DFT results

rhombohedral C1 Pd2 V2 in R$\bar{3}$m by r2SCAN => site moments (V) 0.12 μB
orthorhombic Cr1 Ru3 V2 in Cmmm by r2SCAN => site moments (V) 0.49 μB, site moments (Cr) 2.80 μB
Rh3Pt2Cu in C2/m by r2SCAN => site moments (Cu) 0.11 μB
trigonal Ca1 Pa1 S6 U1 in P$\bar{3}$1c by r2SCAN+rVV10 => site moments (U) 1.17 μB, site moments (S) -0.04 μB
tetragonal Cr1 Ga1 Mn2 in P4/mmm by r2SCAN => site moments (Mn) 3.65 μB, site moments (Cr) -3.31 μB, site moments (Ga) -0.07 μB
monoclinic Cl6 Pu1 V1 in C2/m by r2SCAN+U+rVV10 => site moments (Pu) 4.45 μB, site moments (V) 2.01 μB
tetragonal As4 Cr1 La2 Pd3 in P$\bar{4}$m2 by r2SCAN => site moments (La) 0.06 μB, site moments (Cr) 3.49 μB
monoclinic Cu2 H3 K1 O10 Se2 in C2/m by r2SCAN+U => site moments (Cu) 0.75 μB